Simulation summary

Zr2Al [I4/mcm] by r2SCAN + Boltzmann transport (remark: this method missed its lab check; the mean free path is too short for Boltzmann transport to be reliable) → phonon-limited resistivity at 295 K (along a) 52.2 μΩ cm, phonon-limited resistivity at 295 K (along c) 31.8 μΩ cm, phonon-limited resistivity at 295 K (averaged over directions) 43.0 μΩ cm
BaSn [Cmcm], unit cell chosen so that c < a < b by PBEsol + Boltzmann transport with electron-phonon scattering (remark: the same calculation in r2SCAN missed its lab check) → phonon-limited resistivity at 295 K (along a) 68.6 μΩ cm, phonon-limited resistivity at 295 K (along b) 216 μΩ cm, phonon-limited resistivity at 295 K (along c) 38.1 μΩ cm, phonon-limited resistivity at 295 K (from the conductivity's mean over directions) 66.0 μΩ cm, electron mean free path at 295 K, as ρλ over the phonon-limited resistivity 8.17 nm
cubic LuH₂ by PBEsol + Boltzmann transport with electron-phonon scattering (remark: the same calculation in r2SCAN missed its lab check) → phonon-limited resistivity at 295 K 11.4 μΩ cm, electron mean free path at 295 K, as ρλ over the phonon-limited resistivity 12.0 nm
MgAg₂In [Fm3̄m] by r2SCAN + spin-orbit coupling + Boltzmann transport (remark: the same calculation in r2SCAN missed its lab check; the lattice has imaginary phonons at 295 K in one or more functionals) → phonon-limited resistivity at 295 K 6.25 μΩ cm, phonon-limited resistivity at 373 K 7.96 μΩ cm, phonon-limited resistivity at 673 K 14.5 μΩ cm
NaTl-type LiZn [Fd3̄m] by PBEsol + Boltzmann transport with electron-phonon scattering (remark: the same calculation in r2SCAN missed its lab check) → phonon-limited resistivity at 295 K 7.07 μΩ cm, electron mean free path at 295 K, as ρλ over the phonon-limited resistivity 11.8 nm
YNi₂Ge₂ [I4/mmm] by r2SCAN + Boltzmann transport (remark: this method missed its lab check) → phonon-limited resistivity at 295 K (along a) 29.1 μΩ cm, phonon-limited resistivity at 295 K (along c) 15.1 μΩ cm, phonon-limited resistivity at 295 K (averaged over directions) 22.2 μΩ cm
L12 ScIr₃ by r2SCAN + spin-orbit coupling + Boltzmann transport (remark: the same calculation in r2SCAN missed its lab check; the mean free path is too short for Boltzmann transport to be reliable) → phonon-limited resistivity at 295 K 28.0 μΩ cm, phonon-limited resistivity at 373 K 35.2 μΩ cm, phonon-limited resistivity at 673 K 59.3 μΩ cm
Ru by RPBE + Boltzmann transport with electron-phonon scattering → phonon-limited resistivity at 295 K (along a) 7.65 μΩ cm, phonon-limited resistivity at 295 K (along c) 5.91 μΩ cm, phonon-limited resistivity at 295 K (from the conductivity's mean over directions) 6.96 μΩ cm, electron mean free path at 295 K, as ρλ over the phonon-limited resistivity 6.77 nm
LiPdGa₂ [Fm3̄m] by RPBE + Boltzmann transport with electron-phonon scattering (remark: the same calculation in r2SCAN missed its lab check) → phonon-limited resistivity at 295 K 13.3 μΩ cm, electron mean free path at 295 K, as ρλ over the phonon-limited resistivity 7.71 nm
AlB2-type ScB₂ by PBEsol + Boltzmann transport with electron-phonon scattering (remark: the same calculation in r2SCAN missed its lab check) → phonon-limited resistivity at 295 K (along a) 7.06 μΩ cm, phonon-limited resistivity at 295 K (along c) 8.19 μΩ cm, phonon-limited resistivity at 295 K (from the conductivity's mean over directions) 7.40 μΩ cm, electron mean free path at 295 K, as ρλ over the phonon-limited resistivity 13.1 nm
α-NbPt₃, b > c > a by r2SCAN + Boltzmann transport with electron-phonon scattering (remark: this method missed its lab check) → phonon-limited resistivity at 295 K (along a) 29.6 μΩ cm, phonon-limited resistivity at 295 K (along b) 28.9 μΩ cm, phonon-limited resistivity at 295 K (along c) 67.2 μΩ cm, phonon-limited resistivity at 295 K (from the conductivity's mean over directions) 36.0 μΩ cm, electron mean free path at 295 K, as ρλ over the phonon-limited resistivity 4.10 nm
L12 ZrIr3 [Pm-3m] by r2SCAN + spin-orbit coupling + Boltzmann transport (remark: the same calculation in r2SCAN missed its lab check) → phonon-limited resistivity at 295 K 11.6 μΩ cm, phonon-limited resistivity at 373 K 14.9 μΩ cm, phonon-limited resistivity at 673 K 27.4 μΩ cm
TiNi2Cu [Pmmn], with the a axis shorter than b by r2SCAN + Boltzmann transport (remark: this method missed its lab check) → phonon-limited resistivity at 295 K (along a) 10.3 μΩ cm, phonon-limited resistivity at 295 K (along b) 12.4 μΩ cm, phonon-limited resistivity at 295 K (along c) 27.8 μΩ cm, phonon-limited resistivity at 295 K (averaged over directions) 14.0 μΩ cm
LiPdIn₂ [Fm3̄m] by r2SCAN + Boltzmann transport with electron-phonon scattering (remark: this method missed its lab check) → phonon-limited resistivity at 295 K 9.55 μΩ cm, electron mean free path at 295 K, as ρλ over the phonon-limited resistivity 12.7 nm
Heusler Pd₂ScAl [Fm3̄m] by RPBE + Boltzmann transport (remark: the same calculation in r2SCAN missed its lab check; the phonons aren't converged; the lattice has imaginary phonons at 295 K in one or more functionals) → phonon-limited resistivity at 295 K 21.5 μΩ cm, phonon-limited resistivity at 373 K 27.3 μΩ cm, phonon-limited resistivity at 673 K 48.1 μΩ cm
AgAuZn₂ [Fm3̄m] by PBEsol + Boltzmann transport (remark: the same calculation in r2SCAN missed its lab check) → phonon-limited resistivity at 295 K 6.35 μΩ cm, phonon-limited resistivity at 373 K 8.07 μΩ cm, phonon-limited resistivity at 673 K 14.6 μΩ cm